Calculated properties

With HSE06 ΔSCF on r2SCAN+rVV10 geometries, we obtain for a Zr atom (bonded to 3 N, H and 5 C, and to O of the surface) of intact adsorbed ZrCp(NMe2)3 on clean (-111) face of ZrO2 in the monoclinic phase (coverage 0.75 per nm²) (remark: its lab check passed, but had no case like this; less sure for a transition metal in a compound) a core-level Zr 3d5/2 binding-energy shift (relative to the substrate's own line) of 0.08 eV.